Calculated properties

formula  space group  system  method  remark  bulk modulus [GPa]
intermetallic Au4AgGa  Cmmm  with the lattice vectors of Au4CuGa  PBEsol  -  206
rubidium thallium arsenide (Rb2TlAs)  Amm2  -  SevenNet-0 (machine-learned potential)  -  11
Fe2Ga  P-3m1  -  PET-OMat-S (machine-learned potential)  -  132
Ga2In2PSb3  R-3m  -  SevenNet-0 (machine-learned potential)  -  47
Ba4Al6O12Se  I-43m  -  r2SCAN  -  89
Pb2LaTaO6  R-3  -  SevenNet-l3i5 (machine-learned potential)  -  89
SrCu7O12  Im-3  -  MACE-MPA-0 (machine-learned potential)  -  153
Pd3Si4  R-3m  -  MACE-MPA-0 (machine-learned potential)  -  138
HgNiC6N6  Fm-3m  -  r2SCAN  -  48
Cu2GeSn3O6  Cm  -  MACE-MPA-0 (machine-learned potential)  -  86
intermetallic Fe2Ni3Pd4  C2/m  -  EAM (force field)  -  162
intermetallic MnCo5  Cmmm  -  PET-OMat-S (machine-learned potential)  -  119
mercury gallium aluminum chloride (Hg2GaAlCl4)  Cm  -  PBEsol  -  11
intermetallic Rh3IrAl4  P4/mmm  -  HSE06  -  228
zirconium bismuth antimonide (Zr3Bi2Sb)  Cmcm  -  PBEsol  -  99
intermetallic TiTa2Al2  P4/mbm  with the lattice vectors of TiMo2Al2  SevenNet-l3i5 (machine-learned potential)  doubtful: it relaxed to a cell whose proportions differ from the given one's by over 8%  202